Mg7Pt2Au2 [Imm2]; vdW-DF3-opt2; average DOS within approximately ±0.4 eV of the Fermi level: 0.324 states/eV per atom
intermetallic Ni5Cu7 [No. 12], Pt replacing Ni (next to 10 Cu and 2 Ni), 1 in 15; r2SCAN+rVV10; average DOS within approximately ±0.4 eV of the Fermi level: 0.804 states/eV per atom; degree of spin polarisation around EF: -45.94 %; maximum site-projected spin moment: 0.476 μ_B
cesium iron phosphide CsFe2P2 [No. 139]; HISS; average DOS within approximately ±0.4 eV of the Fermi level: 0.451 states/eV per atom
manganese cobalt copper nitride MnCo2CuN [No. 10], Ag replacing Cu, 1 in 6; r2SCAN; average DOS within approximately ±0.4 eV of the Fermi level: 0.548 states/eV per atom; degree of spin polarisation around EF: -55.24 %; total spin magnetic moment of the cell: 39.82 μ_B; maximum site-projected spin moment: 3.278 μ_B
scandium palladium aluminum silicide Sc3Pd2Al3Si [No. 157], Au replacing Pd, 1 in 12; PBEsol; average DOS within approximately ±0.4 eV of the Fermi level: 0.496 states/eV per atom
yttrium nickel germanide Y2NiGe3 [No. 191], Pt replacing Ni, 1 in 4; SCAN+rVV10; average DOS within approximately ±0.4 eV of the Fermi level: 0.348 states/eV per atom
rocksalt NbC, Ru replacing Nb, 1 in 16; r2SCAN+SOC; average DOS within approximately ±0.4 eV of the Fermi level: 0.396 states/eV per atom
Zr5C3Sn2 [No. 2], neutral missing Zr atom (site 2 of 3), 30-atom cell; HSE06; average DOS within approximately ±0.4 eV of the Fermi level: 0.279 states/eV per atom
LaTiPO [No. 129], As replacing P, 1 in 8; r2SCAN+SOC; average DOS within approximately ±0.4 eV of the Fermi level: 0.460 states/eV per atom
intermetallic TiV2Mn [No. 71]; r2SCAN+rVV10; average DOS within approximately ±0.4 eV of the Fermi level: 0.967 states/eV per atom
HfZrCN [No. 99]; HSEsol; average DOS within approximately ±0.4 eV of the Fermi level: 0.198 states/eV per atom
intermetallic Ag5Al3 [No. 160], Li replacing Ag (site 4 of 5), 1 in 20; r2SCAN (remark: doubtful); average DOS within approximately ±0.4 eV of the Fermi level: 0.265 states/eV per atom
tungsten cobalt boride W3CoB3 [No. 63]; HISS; average DOS within approximately ±0.4 eV of the Fermi level: 0.288 states/eV per atom
Cu3SbSe4 [No. 215]; vdW-DF3-opt1; average DOS within approximately ±0.4 eV of the Fermi level: 0.446 states/eV per atom
Zr2Sn [Pnma], neutral Sn-on-Zr antisite (site 2 of 2), 24-atom cell; HSE12s; average DOS within approximately ±0.4 eV of the Fermi level: 0.605 states/eV per atom
scandium platinum silicide ScPt5Si [No. 123]; r2SCAN+rVV10; average DOS within approximately ±0.4 eV of the Fermi level: 0.332 states/eV per atom